Calculated properties

compound, symmetry, case, method, remark, result
Ra2AsI, R-3m, -2% uniaxial strain along [11-20], r²SCAN+D3(BJ), -, strain energy 1.864 meV/atom; axial stress under uniaxial loading (tensile positive) -0.656 GPa
Hf2GeN4, I-42d, -2.4% [001] uniaxial strain, BEEF-vdW, -, strain energy 5.744 meV/atom; axial stress under uniaxial loading (tensile positive) -5.935 GPa
rock-salt ZrN, Fm-3m, -1.6% biaxial strain in the (111) plane, HSE06 hybrid DFT, doubtful, strain energy 8.007 meV/atom
orthorhombic magnesium silicon nitride, Pna21, "+1.6% equibiaxial strain in (001), other strain components zero", r²SCAN+D4, -, strain energy 7.543 meV/atom; ⟨σ_∥⟩ (tension positive) 7.293 GPa